Task: estimate the DFT (PBEsol) result for the monoclinic Co2Ni3Al2(001) surface (#12) (11.2-Å-thick slab).
Answer: ⟨dNN⟩ 2.368 angstrom, film thickness measured between the outermost atomic centers 10.11 angstrom and shortest interatomic distance 2.321 angstrom

Task: estimate the r2SCAN+D3(BJ) result for the neutral Ga_{i} defect in triclinic In7GaSe6S2 (#1) (32-atom host supercell).
Answer: largest atomic shift in the host crystal 0.290 angstrom

Q: What does LAK give for trigonal RbCdInI6 (#149)?
A: The calculated band gap is 2.32 eV.

Task: estimate the HSE06 hybrid DFT result for a slab cut parallel to the (100) plane of Sr2IrO3 (slab thickness of about 7 Å, indexed in the ordered cell, Ir atoms nearest the surface replaced with Cu).
Answer: calculated band gap 0.00 eV

Task: estimate the r2SCAN meta-GGA result for the Ti_{Nb} defect in A15 Nb3Al (1 in every 24 substituted).
Answer: density of states within about 0.4 eV of the Fermi energy 1.172 states/eV per atom

Task: estimate the HSE06 hybrid DFT result for tetragonal BaGa3Al4 (#123) (remark: doubtful).
Answer: density of states within about 0.4 eV of the Fermi energy 0.214 states/eV per atom

Task: estimate the r2SCAN-L result for the (110) surface of NbCo2Cu (Fm-3m) (10.2 Å film) (remark: doubtful: it includes the strain energy of another functional's geometry).
Answer: surface energy γ 2.38 J m⁻²

Task: estimate the HSE06+D3 result for a two-dimensional (2D) nanosheet of monoclinic SnTeS4 (#10) (2-layer).
Answer: cleavage energy 0.22 J m⁻²

Q: What does r2SCAN-L give for trigonal Er2O2Se (#164)?
A: The net magnetic moment μ is 1.19 μB/atom.

Q: What does HSE06 hybrid DFT give for the tetragonal YPt3As(100) surface (#107) (8.0-Å-thick slab)?
A: The density of states within about 0.2 eV of the Fermi energy is 0.452 states/eV per atom.

Task: estimate the HSE06 hybrid DFT result for the (110) surface of Mg4ScRh5 (P4/mmm) (8.8 Å film).
Answer: calculated band gap 0.00 eV

Task: estimate the HSE06 hybrid DFT result for the N_{S} defect in tetragonal Mn2GeS4 (#141) (1 in every 16 substituted).
Answer: net spin magnetization integrated over the cell 29.64 μ_B and largest local spin magnetic moment μ_spin 3.967 μ_B

Task: estimate the HSE06 hybrid DFT result for the S_{Se} defect (site 3 of 3) in monoclinic Ti5Se8 (#12) (1 in every 16 substituted) (remark: doubtful: the k-mesh, or the interpolation on it, may be too coarse).
Answer: density of states within about 0.4 eV of the Fermi energy 0.399 states/eV per atom

Q: What does HSE06 hybrid DFT give for the neutral v_{Ca} defect in cubic CaYAgCu (#216) (32-atom supercell, referenced to the pure elements) (remark: doubtful: it includes the strain energy of another functional's geometry)?
A: The energy of formation is 1.91 eV.

Task: estimate the DFT (PBEsol) result for hexagonal TaSnSe2 (#187).
Answer: atomic volume 22.8 Å3/atom

Q: What does HSEsol give for the orthorhombic Pb2CdS3(001) surface (#71) (12.1-Å-thick slab) (remark: doubtful: it includes the strain energy of another functional's geometry)?
A: The surface energy γ is 0.34 J m⁻².

Q: What does DFT (PBEsol) give for the neutral v_{Ni} defect in hexagonal NbNiSn (#194) (36-atom host supercell)?
A: The density of states within about 0.4 eV of the Fermi energy is 0.871 states/eV per atom.

Q: What does DFT (PBEsol) give for a (001) film of Co2Ag2Cu (about 11 Å thick (on the ordered crystal's own axes), with Ru for the outermost Ag)?
A: The net magnetic moment μ is 0.71 μB/atom.

Task: estimate the DFT-LDA result for the monoclinic YAu3Ga2(100) surface (#12) (15.2-Å-thick slab) (remark: doubtful).
Answer: density of states within about 0.2 eV of the Fermi energy 0.393 states/eV per atom

Task: estimate the PBEsol+DMFT result for the Fe_{Ti} defect (6-fold site) in cubic Ti4Cu2O (#227) (1 in every 16 substituted).
Answer: long-time d-shell moment in the paramagnet (maximum over sites) 1.608 μ_B and highest instantaneous on-site magnetic moment of the d electrons 2.300 μ_B

Task: estimate the HSE06+D3(BJ) result for monoclinic ordered SnS1.6Se0.4 (#12) (remark: doubtful: it includes the strain energy of another functional's geometry).
Answer: formation energy -0.58 eV/atom

Measurements on bulk IrSn2 (Fm-3m) find a band gap of 0 eV (a metal, no gap).
Q: What does HSE06 hybrid DFT give for the (311) surface of IrSn2 (Fm-3m) (5.7 Å film)?
A: The calculated band gap is 0.00 eV.

Q: What does r2SCAN+D3(BJ) give for monoclinic CuAlSe2 (#5)?
A: The G_Hill is 19.06 GPa, the polycrystalline Young's modulus (Hill) is 47.71 GPa and the Hill-averaged Poisson ratio is 0.251.

Q: What does r2SCAN meta-GGA give for SnPb7S2Se2Te4 (I4mm) (remark: doubtful: it includes the strain energy of another functional's geometry)?
A: The ΔE_mix vs. P4mm Pb4SSeTe2 and P4mm Sn4SSeTe2 is -2.897 meV atom⁻¹.

Task: estimate the HSE06 hybrid DFT result for monoclinic Co3Si2Ge2 (#8) (remark: doubtful: the cell and its end members may not have kept one structure).
Answer: ΔE_mix vs. C2/m Co3Ge4 and C2/m Co3Si4 13.80 meV atom⁻¹

Q: What does HSE06+D3(BJ) give for triclinic V4O9N (#1) (pair in the middle configuration) (remark: doubtful)?
A: The calculated largest spacing between adjacent energy levels near the Fermi level is 1.561 eV.

Q: What does HSEsol give for a slab cut parallel to the (110) plane of Ba5Mg4Ga (≈9-Å-thick layer, film plane {110} in the underlying cubic frame)?
A: The calculated band gap is 0.00 eV.

Q: What does DFT (PBEsol) give for the trigonal In2Sn7(10-11) surface (#162) (8.5-Å-thick slab)?
A: The density of states within about 0.2 eV of the Fermi energy is 0.516 states/eV per atom.

Q: What does DFT (PBEsol) give for a (100) film of Ti2Pt2In (about 7 Å thick (on the ordered crystal's own axes))?
A: The density of states within about 0.2 eV of the Fermi energy is 1.103 states/eV per atom.

Task: estimate the r2SCAN meta-GGA result for the rhombohedral ordered Cd0.5Hg0.5S(11-20) surface (#160) (8.3-Å-thick slab).
Answer: surface energy γ 0.33 J m⁻²

Q: What does PET-MAD-S 1.6 (machine-learned potential) give for the rhombohedral KCd2Zn2As3(11-20) surface (#166) (8.4-Å-thick slab)?
A: The surface energy γ is 0.49 J m⁻².

Task: estimate the r2SCAN+D3(BJ) result for a two-dimensional (2D) nanosheet of rhombohedral TiF (#166) (1 layer thick).
Answer: ⟨dNN⟩ 2.095 angstrom, geometric thickness (center to center of the outermost atoms) 4.595 angstrom and cell length a 2.940 angstrom